Ge dangling bond with mixed back-bonding (two Si, one Ge) near SiO2-covered relaxed Si0.25Ge0.75(001), 0.9 Å into the Si0.25Ge0.75 from interface 1, total charge 0, reaction: Ge-H + H2O → Ge-OH + H2 by HISS + transition-state theory with a kT/h prefactor (remark: one path at one site in one model; the reactants have a lower arrangement; not checked against measurements) -> log10 of the forward rate constant (s⁻¹) from the ZPE-corrected barrier at 125 °C -13.0, log10 of the forward rate constant (s⁻¹) from the ZPE-corrected barrier at 400 °C -2.2
Ge(111) with a single hydrogen atom chemisorbed on each first-layer germanium atom, etch step (*Ge)GeH2(OH) + H2O(g) → *GeH + GeH2(OH)2(g) (H2O breaking the last Ge-Ge back bond), cell area 1.25 nm² by HSE06-D3(BJ)//r²SCAN+rVV10 with a ωB97M-V cluster correction (remark: r2SCAN+rVV10 missed its lab check on barriers) -> forward barrier from the adsorbed state 1.66 eV, transition state energy E_TS referenced to the free reactants 1.37 eV, E(TS) − E(adsorbed products) 1.27 eV
a-In-Zn-O (cation ratio In:Zn = 1:5), O atom (of a hydroxyl; neighbours Zn at 2.04 Å (which has 4 O), Zn at 2.06 Å (4 O), Zn at 2.09 Å (4 O); H at 0.977 Å; 0.98 Å from the defect) at interstitial H (charge -1; as a hydroxyl; nearest metals Zn at 2.4 Å, Zn at 2.4 Å, Zn at 2.5 Å, Zn at 2.6 Å and Zn at 2.6 Å) by r²SCAN ΔSCF (remark: a learned potential made the glass; it may ionize in a larger cell; metals trap two of the electrons, and in HSE06 such forms are almost never as stable as charge +1; includes a lasting rearrangement of the glass; without the cell's charged background, about 0.2 eV higher per unit of positive charge) -> O 1s BE shift vs. mean O BE of the defect-free film 1.80 eV
cubic OsSi (Pm-3m, #221), free-standing (100) slab, 3.09 nm thick,, 21 atomic planes, both outermost planes Si, [011] transport at 300 K by PBEsol + non-self-consistent spin-orbit coupling on rescaled r²SCAN geometries (remark: not checked against measurements; functionals differ widely on its moments; run without spin, though it may be magnetic) -> ballistic electrical conductance per unit width with a rigid -0.2 eV shift of the Fermi level 19.0 G₀/nm, ballistic electrical conductance per unit width with a rigid -0.1 eV shift of the Fermi level 17.4 G₀/nm, ballistic electrical conductance per unit width with a rigid +0.1 eV shift of the Fermi level 15.2 G₀/nm, ballistic electrical conductance per unit width with a rigid +0.2 eV shift of the Fermi level 14.3 G₀/nm
the reaction Zr(CH3O)(MeCp)2(CH3)(g) + 25/6 Al(CH3CH(CH2)CH3)3(g) → ZrAl3(s) + 7/6 Al(MeCp)(g) + cyclo[C(CH2)CHCHCHCH](g) + 25/4 CH3CH(CH3)CH3(g) + 25/4 CH3C(CH2)CH3(g) + CO(g) + 35/12 H2(g) by RPBE//rev-vdW-DF2 (remark: this method missed its lab check, putting depositions too far uphill) -> electronic energy of reaction 2.47 eV, ΔG_rxn (200 °C, each gas at 1 bar) -7.87 eV, ΔG_rxn (300 °C, each gas at 1 bar) -9.80 eV, ΔG_rxn (400 °C, each gas at 1 bar) -11.71 eV
a-In-Ga-O (cation ratio In:Ga = 3:1), O atom (of a hydroxyl; neighbours In at 2.21 Å (which has 5 O), In at 2.24 Å (6 O), In at 2.25 Å (6 O); H at 0.970 Å; 0.97 Å from the defect) at an O vacancy holding two H (charge +2; as one H on metal and a hydroxyl; the missing O was bonded to 3 In and 1 Ga; nearest metals In at 2.1 Å, Ga at 2.2 Å, In at 2.2 Å, In at 2.5 Å and In at 3.4 Å) by r²SCAN (remark: not checked against measurements; a learned potential made the glass; without the cell's charged background, about 0.2 eV higher per unit of positive charge; with the core hole its sign may differ) -> initial-state oxygen 1s core-electron binding energy minus its mean value in the film without defects 1.42 eV, O 1s BE shift (initial state only, same atom, defective minus pristine) 2.05 eV
the reaction cyclo[C(CH2CH3)(SiH3)CHCHCHCH]* → cyclo[C(CH2CH3)(SiH2)CHCHCHCH]* + H* on Co/Si-terminated CoSi2(110) by rev-vdW-DF2 (remark: this method missed its lab check; the barrier may be too low, as DFT didn't follow the whole path; it probably has a faster way to split) -> forward activation barrier from the adsorbed reactant 0.99 eV, apparent activation barrier, referenced to the gas-phase reactant -0.56 eV
bare Cu(100) surface, band of the antisymmetric N-C stretch of CH3 bonded to N (mixed with the rock of CH3 bonded to N; one mode per cell) at the reacting site after the step SiMe3(NMe2) → SiMe3* + NMe2*, 1.0 nm² surface cell by GGA-PBEsol (remark: the product may have lower forms) -> d_avg of the bonds involved in the stretching mode 1.458 Å
α-cristobalite SiO2(101) with 4.9 single silanols per nm², etch step (*O)2(*S)SiF + HF(g) + NH3(g) → (*O)2SiF2 + *SH + NH3(g) (HF breaking the Si-S back bond, with NH3 as the proton's relay; S in place of one of the site's O neighbours), 1.63 nm² cell by HSE06-D3(BJ)//r²SCAN+rVV10 (remark: not checked against measurements; a proton is already shared or passed in the adsorbed state) -> combined adsorption energy E_ads of both molecules in the pre-reaction complex (negative if favourable) -1.62 eV
a-Ga-Zn-O (cation ratio Ga:Zn = 2:1), Ga atom (bonded to 4 O; 3.82 Å from the defect) at an O vacancy (charge +2; the missing O was bonded to 2 Ga and 1 Zn; nearest metals Zn at 2.2 Å, Ga at 2.7 Å, Ga at 3.3 Å, Ga at 3.5 Å and Zn at 3.5 Å) by HSE06 on r²SCAN geometries (remark: such values missed their lab check; a learned potential made the glass) -> gallium-71 quadrupolar coupling C_Q -11.2 MHz
ceria (CeO2) (Fm-3m), Ir on Ce's site by DD-RSH-CAM (remark: spin-orbit coupling matters here, and is left out; less sure for a partly filled d or f shell; r2SCAN misplaces the host's 4f levels) -> E(+4/+2) - E_VBM 1.74 eV, E_CBM - E(+4/+2) 3.39 eV, E(+2/0) - E_VBM 2.37 eV, E_CBM - E(+2/0) 2.77 eV, E(0/−1) - E_VBM 2.40 eV, E_CBM - E(0/−1) 2.73 eV
hydroxylated w-ZnO(0001) with a bridging OH coverage of 5.6 nm⁻², surface O atom (bonded to Zn, and to Zn of the adsorbate; accepting an H bond from O; 0.7 Å above the adsorbate-free surface's top heavy atom) beside the adsorbed product of the step O-ZnEt* + H2O2 → O-Zn(OEt)* + H2O (earlier: ZnEt2 binds at O-H and loses Et as C2H6), 0.92 nm⁻² coverage by r²SCAN+rVV10 (remark: the slab has an unscreened polarization field; the product may have lower forms) -> r(O-Zn) 1.90 Å, surface–adsorbate O–Zn bond length 1.81 Å, H···A distance as acceptor A in O–H···A 1.87 Å
cubic NbC (Fm-3m, #225), Sb diffusion by exchange with a vacancy, substitutional on the Nb site, paired with V_Nb by r²SCAN -> Q_B(Sb, TS) from Bader charge analysis 1.62 e, magnetic moment of Sb at the transition state 0 Bohr magnetons, defect relaxation volume in the saddle-point configuration 9.8 Å3, nearest antimony-carbon distance at the transition state 2.09 Å, nearest antimony-niobium distance at the transition state 2.61 Å
ferromagnetic Ni(111) slab with one Ag-for-Ni substitution 2.0 Å below the surface by rev-vdW-DF2 -> signed vertical distance of Ag above the clean slab's top atoms -1.94 Å, displacement Δr of Ag from its nominal lattice site 0.06 Å, distance from the silver atom to its nearest nickel neighbor 2.52 Å, net charge on silver (Bader partitioning) -0.13 e, magnetic moment change of the slab -1.0 Bohr magnetons, maximum relaxation distance of any host atom 0.16 Å
gas-phase reaction RuH2(PF3)4 → RuH(PF3)4 + H by a collision-limit estimate on PBE0-D3(BJ) (remark: not checked against measurements) -> log₁₀ of the upper-bound high-pressure-limit rate coefficient in s⁻¹ at 200 °C -16.5, log₁₀ of the upper-bound high-pressure-limit rate coefficient in s⁻¹ at 300 °C -10.6, log₁₀ of the upper-bound high-pressure-limit rate coefficient in s⁻¹ at 400 °C -6.5
CH2C(CH)O on Al/Ru-terminated RuAl(110) by rev-vdW-DF2 -> sum of net atomic Bader charges over the adsorbate -1.27 e, adsorption-induced work function change at a coverage of one adsorbate per 1.01 nm² -0.11 eV, harmonic ν_max of the adsorbate 3120 1/cm
orthorhombic HfO2 (Pca21, #29), Al-Ta pair (Al_Hf–Ta_Hf), charge +1, spin 1/2, about C1 symmetry, nucleus: O with 1 Al at 1.96 Å and 2 Hf at 2.04 to 2.17 Å, 2.4 Å from the atom with the most spin by r²SCAN on HSE06 geometries (remark: the electron may be partly the host's own) -> eQV_zz/h at the ¹⁷O nucleus -2.11 MHz, ∫(ρ↑ − ρ↓) dV over the atom's Voronoi cell 0.184 electrons
amorphous Ga2O3, O atom (bonded to 3 Ga; 3.89 Å from the defect) at an O vacancy (charge +2; the missing O was bonded to 3 Ga; nearest metals Ga at 1.9 Å, Ga at 2.4 Å, Ga at 2.7 Å, Ga at 3.0 Å and Ga at 3.2 Å) by LAK on r²SCAN geometries (remark: such values missed their lab check; a learned potential made the glass) -> ¹⁷O quadrupole coupling C_Q (eQV_zz/h) 5.74 MHz
ordered Hf0.5Zr0.5O2 (Pc, #7), Al-H pair (Al_Hf–H_i), polar orthorhombic phase, Hf and Zr in alternate (001) planes, charge -1, spin 1/2, about C1 symmetry, nucleus: Zr with 7 O at 2.07 to 2.25 Å, 3.54 Å from the atom with the most spin by r²SCAN on HSE06 geometries (remark: hardly checked against measurements for such a metal; this charge is never the stable one; much of the isotropic part may be the PAW potential's error; the isotropic part is numerically unsure by about 3 MHz; the orbital term is left out, and may be large; the isotropic part lacks core polarization; in a test radical the isotropic part was over 25% off the all-electron value) -> a_iso(⁹¹Zr) -11.1 MHz
gas-phase reaction Hf(CH3O)(MeCp)2(CH3) + Si(NH2)4 → Hf(CH3O)(MeCp)(CH3)(NH2) + Si(NH2)3(cyclo[C(CH3)CHCHCHCH]), second reactant: a molecular model of an amino group; surface modeled: silicon nitride by transition-state theory with Eckart tunneling on PBE0-D3(BJ)//ωB97X-D3(BJ) (remark: not checked against measurements; another of the model's groups binds in the highest saddle, which may lie too low) -> log10 of the high-pressure-limit rate constant (cm³ molecule⁻¹ s⁻¹) at 100 °C -33.3, log10 of the high-pressure-limit rate constant (cm³ molecule⁻¹ s⁻¹) at 200 °C -29.9, log10 of the high-pressure-limit rate constant (cm³ molecule⁻¹ s⁻¹) at 300 °C -27.7, log10 of the high-pressure-limit rate constant (cm³ molecule⁻¹ s⁻¹) at 400 °C -26.1
NiO (bulk) (Fm-3m), etch reaction NiO(s) + 2 HCl(g) + CO(g) → NiCl2(CO)(g) + H2O(g) by RPBE//r²SCAN+rVV10 (remark: only r2SCAN+rVV10 has a lab check's verdict; another spin state is close in energy) -> energy of the overall reaction per atom removed -1.03 eV
scission of the Si–N bond of SiF2–NH in the SiNx ring cluster SiF2NH(SiH2NH) by HF accompanied by H3O⁺ in aqueous solution, associative alternative to the most favorable pathway found, 1 M etchant as a preformed complex, 3 added explicit waters by r²SCAN-D4/SMD//B3LYP-D4 (remark: this method missed its lab check; a structure keeps a stray imaginary mode; ωB97M-V's Si-N barriers are far below those from measured etch rates) -> Gibbs free energy barrier at 25 °C (largest rise from the reactants or any preceding minimum) 29.5 kJ mol⁻¹
amorphous In-Ga oxide (In:Ga = 2:1), O atom (bonded to 2 In and 2 Ga; to 1 In and 2 Ga without the defect; 2.85 Å from the defect) at an O vacancy (charge +2; the missing O was bonded to 4 In; nearest metals In at 2.1 Å, In at 2.2 Å, In at 2.4 Å, In at 2.7 Å and In at 3.2 Å) by r²SCAN (remark: such values missed their lab check; a learned potential made the glass; the sign means little, as η is near 1) -> ¹⁷O quadrupole coupling C_Q (eQV_zz/h) -2.85 MHz, quadrupolar asymmetry 0.92
bilayer model 2 of a-SiO2 on top of a-InGaZnO4, Si atom (bonded to 4 O at 1.58 to 1.79 Å; 5.2 Å from the defect's centre; 4.5 Å into the amorphous SiO2 from the interface) at an O vacancy with added 2 H (charge +4; 0.2 Å into the amorphous SiO2 from the interface) in a stack by r²SCAN ΔSCF on HSE06 geometries (remark: atoms' shifts narrowly missed their lab check; one small model of the interface; atoms move off their sites; the passivant doesn't stay bonded at the defect; the frozen core made Si's shifts 12% too large in test molecules) -> ΔE_B(Si 2p) relative to the same atom in the defect-free system 3.36 eV